{"formula": "Ga2Co3Mn", "sg": "Cmmm", "case": "neutral cobalt vacancy (14-fold site), 24-atom supercell, referenced to the pure elements", "xc": "hybrid DFT (HSE06)", "remark": "doubtful: it includes the strain energy of another functional's geometry", "formation energy [eV]": 0.3}
{"formula": "FePt6", "sg": "Immm", "xc": "PBEsol+DMFT", "largest lasting moment of a d shell in the paramagnet [μB]": 2.751, "largest instantaneous moment of a d shell [μB]": 2.929}